Within ωB97M-V/SMD//B3LYP-D4, the aqueous hydrolysis of the germanium model compound GeH2(GeH3)-GeH3 at the Ge-Ge bond (in pure water, 6 extra waters treated explicitly, direct reaction without adduct formation, not the most favorable pathway found) (remark: this method missed its lab check; ωB97M-V's barriers for Ge and SiGe are far above those from measured etch rates) is found to have a Gibbs energy barrier at 25 °C (largest rise from the reactants or any minimum reached first) of 165.1 kJ/mol.
Within LAK on r2SCAN geometries, an H atom (neighbours Ga at 1.66 Å (which has 3 O), Ga at 1.83 Å (3 O); nearest O at 2.61 and 2.65 Å) at an O vacancy holding one H (charge 0; as H on metal; the missing O was bonded to 3 Ga; nearest metals Ga at 1.6 Å, Ga at 2.0 Å, Ga at 2.1 Å, Zn at 3.2 Å and Zn at 3.3 Å) in amorphous Ga-Zn oxide (Ga:Zn = 1:1) (remark: a learned potential made the glass; it may ionize in a larger cell; this form is never the stable one in HSE06) is found to have a net s spin on the atom (in its PAW sphere) of 0.026 electrons.
Within RPBE on r2SCAN+rVV10 geometries, a short-circuited RuO2(100)/Hf0.5Zr0.5O2(001)/RuO2(100) capacitor with a polar Pca2_1 film and O-terminated electrodes (8 cation planes thick, ordered alloy, rutile RuO2 strained to fit the film, abrupt single-domain model, polarization counted from cubic fluorite, with 1/2 N added for each outermost cation at its top interface) (remark: not checked against measurements; an energy is sensitive to spin) is found to have an energy difference between the polarities (polarized up minus down) of -0.41 J/m².
Within HSE06, P_Si + H near the 4H-SiC/SiO2 interface (polar faces) (distance from interface 1 3.2 Å, within 4H-SiC, (0001) Si-face in contact with SiO2) (remark: one site in one model; the passivant doesn't stay bonded at the defect) is found to have a net spin moment (charge state +2) of 0.00 μB.
Within HSE06-D3(BJ)//r2SCAN+rVV10 with a CCSD(T) cluster correction, the etch step (*Si)3Si• + PF5(g) → (*Si)3SiF + PF4(g) (the dangling bond taking F from PF5) on Si(111), with one F on each top Si atom (1.15 nm² cell) (remark: this method missed its lab check on barriers; a structure isn't fully relaxed; semilocal DFT tends to lower or remove radicals' barriers) is found to have a transition-state energy (relative to the separated reactants) of 1.08 eV.
Within r2SCAN+rVV10, a C atom (in C4H10Al; bonded to 3 H and C; C-C 1.53 Å) of the adsorbed product of the step O-H* + AlEt3 → O-AlEt2* + C2H6 on amorphous Ta2O5 with 4.7 OH per nm² (coverage 0.79 per nm²) (remark: one small patch, and a learned potential made the glass; the surface is metastable, as it has a lower form; the product may have lower forms) is found to have a shortest bond length C-H of 1.09 Å, a longest bond length C-H of 1.10 Å and a height above the adsorbate-free surface's top heavy atom of 0.5 Å.
H⁻ production by DEA to gas-phase BH2(NiPr2) with BH(NiPr2) as the neutral fragment was studied in CCSD(T)//ωB97X-D3(BJ) (remark: not checked against measurements), where its thermochemical threshold energy at 0 K equals 3.78 eV.
Within G0W0@ωB97X-D3(BJ)//ωB97X-D3(BJ), gaseous Mg(NEtMe)(OH) (name: (ethylmethylamido)(hydroxo)magnesium) (remark: not checked against measurements) is found to have a binding energy of occupied level 2 (counted from the highest, with levels of like energy grouped) of 10.7 eV, a binding energy of occupied level 3 (counted from the highest, with levels of like energy grouped) of 10.8 eV, a binding energy of occupied level 4 (counted from the highest, with levels of like energy grouped) of 12.3 eV, a binding energy of occupied level 5 (counted from the highest, with levels of like energy grouped) of 12.8 eV, a binding energy of occupied level 6 (counted from the highest, with levels of like energy grouped) of 13.6 eV and a binding energy of occupied level 7 (counted from the highest, with levels of like energy grouped) of 14.3 eV.